Simulation summary

According to RPBE-D3//r2SCAN+rVV10, MoOCl4 adsorbed on the amorphous SiO2 surface carrying 4.1 OH per square nanometre (molecular adsorption, coverage 0.69 nm⁻²) (remark: the same calculation in r2SCAN+rVV10 missed its lab check; one small patch, and a learned potential made the glass; the surface is metastable, as it has a lower form) has an adsorbate binding energy E_b (more negative = stronger binding) of -0.77 eV.